Simulation summary

| compound | theory | remark | log10(k∞,max/s⁻¹) at 200 °C | log10(k∞,max/s⁻¹) at 300 °C | log10(k∞,max/s⁻¹) at 400 °C |
|---|---|---|---|---|---|
| gas-phase reaction HfCpF3 → HfCpF2 + F | a collision-limit estimate on CCSD(T)//PBE0-D3(BJ) | not checked against measurements | -53.9 | -41.3 | -32.4 |
| gas-phase reaction ZnCl(NHtBu) → ZnCl + NHtBu | a collision-limit estimate on PBE0-D3(BJ) | not checked against measurements | -14.9 | -9.0 | -4.9 |
| gas-phase reaction BMe2(NHMe) → BMe2 + NHMe | a collision-limit estimate on ωB97M-V//PBE0-D3(BJ) | not checked against measurements | -40.7 | -30.1 | -22.7 |
| the gas-phase reaction GaBr3(NHMe2) → GaBr3 + HNMe2 | a collision-limit estimate on ωB97M-V//PBE0-D3(BJ) | not checked against measurements | 2.2 | 5.1 | 7.1 |